1. Ca3Mg9Zn2 (space group Immm, no. 71): r²SCAN interband ε2 (3 eV) 4.9, interband ε2 (5 eV) 2.1
2. LaPdZn6 (space group P4/mmm): r²SCAN interband ε2 (3 eV) 7.5, interband ε2 (5 eV) 5.8
3. La3Ag2Au9 (space group Immm, no. 71): r²SCAN interband ε2 (3 eV) 9.3, interband ε2 (5 eV) 7.2
4. Ba6Mg5Zn (space group Cmmm): r²SCAN interband ε2 (0.5 eV) 44, interband ε2 (0.75 eV) 34, interband ε2 (1 eV) 20, interband ε2 (1.25 eV) 10, interband ε2 (1.5 eV) 9.5, interband ε2 (2 eV) 14
5. Ca4Ga2Al (space group R-3m, no. 166): r²SCAN interband ε2 (0.5 eV) 45, interband ε2 (0.75 eV) 35, interband ε2 (1 eV) 23, interband ε2 (1.25 eV) 30, interband ε2 (1.5 eV) 25, interband ε2 (2 eV) 18
6. Ta2PdS5 (space group Cmcm, no. 63): r²SCAN+rVV10 interband ε2 (3 eV) 9.0, interband ε2 (5 eV) 7.2
7. Pd3CuZn (space group Cmcm, no. 63): r²SCAN interband ε2 (0.5 eV) 46, interband ε2 (0.75 eV) 39, interband ε2 (1 eV) 34, interband ε2 (1.25 eV) 27, interband ε2 (1.5 eV) 24, interband ε2 (2 eV) 16
8. SrSnSb (space group P4/nmm, no. 129): r²SCAN+rVV10 interband ε2 (3 eV) 9.7, interband ε2 (5 eV) 6.3